an O vacancy near the interface of orthorhombic HfO2(100) on amorphous SiO2 (0.7 Å into the orthorhombic HfO2 from interface 1, at a site bonded to 2 Hf) was studied in HSE06 (remark: one site in one model; this method missed its lab check), where its isotropic Hf-177 hyperfine coupling of the atom with the most spin (charge state +1) equals 338.2 MHz.